{"formula": "bare Cu2O(111)", "case": "reacted HCl (split into Cl (on Cu) and H (on O)), coverage 0.81 per nm²", "xc": "r2SCAN on r2SCAN+rVV10 geometries", "remark": "another termination may be more stable; the surface is metastable, as it has a lower form; includes a rearrangement of the slab; other products may be lower", "vacuum level with the adsorbate relative to that of the adsorbate-free surface [eV]": 0.09}
{"formula": "dissociation of gaseous GaCl2(OSiH3)⁺ into GaCl(OSiH3) and Cl⁺", "xc": "ωB97M-V//ωB97X-D3(BJ)", "remark": "not checked against measurements", "ΔE of dissociation at 0 K [eV]": 6.81}